Calculated properties

- Ba₃AlP₃ (Pnma): r²SCAN+rVV10 shifted to the HSE06 gap computed absorption onset relative to the band gap 0.39 eV, direct absorption onset at α = 10 μm⁻¹ 2.41 eV, direct-transition absorption coefficient α(589 nm) 6.0 per μm, ideal PCE at 0.5 μm absorber thickness (direct transitions only) 22.1 %